Computed values

* IGZO (P2/m, No. 10), tungsten on the indium site neighboring an indium-site vacancy (W_In–V_In), Ga and Zn ordered in rows, charge +1, spin 1/2, on the In site with 6 O at a mean 2.19 Å and the In site with 6 O at a mean 2.19 Å, about C1 symmetry, nucleus: W with 6 O at 1.80 to 2.17 Å, part of the defect, 5.23 Å from the atom with the most spin: PBEsol on HSE06 geometries net spin on the atom (in its Voronoi cell) 0.000 electrons
* α-cristobalite SiO2(101) with 4.9 single silanols per nm², band of the C-H stretch of CH bonded to two C and Ru (4 modes per cell) at the reacting site after the step O-H* + Ru(EtCp)(dmpd) → O-Ru(EtCp)* + Hdmpd (dmpd = 2,4-dimethylpentadienyl), 1.6 nm² cell: DFT-PBEsol (remark: the product may have lower forms) mean length of the stretching bonds 1.093 Å
* amorphous HfO₂ with 6.7 OH groups/nm², surface O atom (bonded to 2 H and Hf; donating an H bond to F, donating an H bond to O; 1.2 Å below the adsorbate-free surface's top heavy atom) beside intact adsorbed BF3, 0.84 nm⁻² coverage: r2SCAN+rVV10 (remark: one small patch, and a learned potential made the glass; a bond of the surface opens) shortest bond length O-H 0.98 Å, longest bond length O-H 1.02 Å, bond length O-Hf 2.16 Å, hydrogen-bond length from H to its acceptor (donated to O) 1.57 Å, hydrogen-bond length from H to its acceptor (donated to F) 1.70 Å